Formula, Symmetry, Functional, Remark, Formation enthalpy [eV atom⁻¹], expt.
AlAs, #63, vdW-DF2, doubtful, -0.22, AlAs (F-43m): formation enthalpy = -116.32 kJ/mol (298.15 K)
K4Au4SnGe, C2, r²SCAN, -, -0.33, -
MoRu, #166, r²SCAN, -, 0.15, -
V4Mo3, #166, MACE-MPA-0 (machine-learned potential), -, -0.12, -
MgHg3S4, #160, DFT-LDA, -, -0.65, -
ScB4N5, #82, PET-MAD-S 1.6+D3(BJ) (machine-learned potential), -, -1.14, -
Cu4In2Sn, #166, GGA-PBEsol, -, 0.19, -
GeBiSe3, R-3, r2SCAN+D3(BJ), -, -0.38, -
Zr2V2PtSe10, #156, r2SCAN+rVV10, -, -1.02, -
Ir2PtNi, I-4m2, MS-PBEl, doubtful: it includes the strain energy of another functional's geometry, 0.01, -
Ag3CuSe2, #166, rVV10+SOC, doubtful: it includes the strain energy of another functional's geometry, 0.11, -
Sc6SiTe4S, #12, GGA-PBEsol, -, -1.27, -
CoPtO3, Cmmm, TPSS, doubtful: it includes the strain energy of another functional's geometry, -0.65, -
GeMn2F6, #162, r²SCAN, -, -2.59, -
Hg2ZnSTe2, #119, optPBE-vdW, -, -0.21, -
Bi7O5F11, C2, SevenNet-l3i5 (machine-learned potential), -, -2.10, -
Ti2W2AgCu5, #99, WC, doubtful: it includes the strain energy of another functional's geometry, 0.13, -
SrPbHf2O6, #123, GGA-PBEsol, -, -2.95, -
Ti2Si2WC5, P3m1, GGA-PBEsol, -, 0.10, -
Ti3Co5Al4, Pmm2, DFT-LDA, doubtful: it includes the strain energy of another functional's geometry, -0.48, -
Ge3S4Te2, #164, TPSS, doubtful: it includes the strain energy of another functional's geometry, -0.10, -
RuCo2PdNi4, #115, GGA-PBEsol, -, 0.09, -
MgCd3Te4, P21/m, MACE-MPA-0 (machine-learned potential), -, -0.43, -
CaInI3, #160, vdW-DF3-opt1, -, -1.40, -
CoAu4Mg3, #139, DFT-LDA, doubtful: it includes the strain energy of another functional's geometry, -0.36, -
BaTiS4, C2/c, r²SCAN, -, -1.54, -
BaLi2GeS4, #113, GGA-PBEsol, -, -0.94, -
SrMnSO6, #149, GGA-PBEsol, -, -1.88, -
LaY2Co2B2O3, #139, r²SCAN, -, -1.93, -
Be3Cd3SeTe5, #156, MACE-MPA-0 (machine-learned potential), -, -0.39, -
Hf2Mo2C3, #166, r2SCAN+rVV10, -, -0.34, -
Mg2Hg2S3Te, #160, r²SCAN, -, -0.74, -